## CaAu2GeSe2Te2 [C2]
LDA results
electron effective mass m*: 0.38 m_e

## Cu2CdSiSeTe3 [Cm]
HSE06 results
volume per atom: 27 Å3/atom

## A15 SnMo3, -2% equibiaxial strain in (001)
r2SCAN results
volume per atom: 16 Å3/atom

## Fe2GaB2 [Cmmm]
LDA results
remark: doubtful: it includes the strain energy of another functional's geometry
formation enthalpy: -0.3 eV per atom

## Sc3Co2Ga intermetallic [P4/mmm], uniaxial strain ε = -2.4% along [001]
r2SCAN results
lowest q = 0 optical phonon frequency ν_opt (minus sign if imaginary): 110.0 cm-1

## Al5As2Sb3 [Imm2]
r2SCAN results
density: 4.048 g/cm^3
average nearest-neighbor distance: 2.532 Å
length of lattice vector a: 4.226 Å
lattice parameter b: 21.12 Å
lattice parameter c: 5.976 Å
mean bond length between the Al site and its 4 nearest neighbours: 2.590 Å

## Zr5In3 [Cmmm]
PBEsol results
remark: without LO-TO splitting
maximum zone-center phonon frequency (no LO-TO splitting): 200 cm-1

## Hf2MnIr intermetallic [Fm-3m]
LDA results
remark: doubtful
average Fermi velocity: 3.080 10⁵ m/s

## TaAu intermetallic [P4/nmm]
PBEsol results
resistivity–mean free path product in the basal plane: 7.909 10⁻¹⁶ Ω m²
out-of-plane (c-axis) ρλ product: 17.64 10⁻¹⁶ Ω m²

## MgYSn2 intermetallic [P4/mmm], shear strain of +0.75% between the [001] and [110] directions
r2SCAN results
theoretical E_gap: 0.0 eV

## sodium barium arsenide (Na4BaAs2) [R-3m]
WC results
formation enthalpy: -0.6 eV per atom

## beryllium zinc selenide (BeZnSe2) [P-4m2], uniaxial strain ε = +1% along [001]
B1WC results
theoretical E_gap: 3.3 eV

## indium gallium phosphide (InGa4P5) [I-4m2]
SevenNet-l3i5 (machine-learned potential) results
Voigt–Reuss–Hill shear modulus: 36.77 GPa
E_Hill: 93.34 GPa
elastic stiffness constant C11: 121.8 GPa
elastic stiffness constant C12: 28.74 GPa
elastic stiffness constant C13: 50.07 GPa
elastic stiffness constant C33: 105.1 GPa

## LaYPtZn intermetallic [Amm2]
r2SCAN results
formation enthalpy: -0.8 eV per atom

## scandium gallium aluminum nitride (ScGaAl2N4) [Cmmm], under an applied pressure of 12 GPa
AM05 results
theoretical E_gap: 2.1 eV

## Ba3Ga2WO9 [P-3m1]
PET-OMat-S+D3(BJ) (machine-learned potential) results
Voigt–Reuss–Hill shear modulus: 57.23 GPa
E_Hill: 150.3 GPa
elastic stiffness constant C11: 245.1 GPa
elastic stiffness constant C12: 91.76 GPa
elastic stiffness constant C13: 62.99 GPa
elastic stiffness constant C33: 278.9 GPa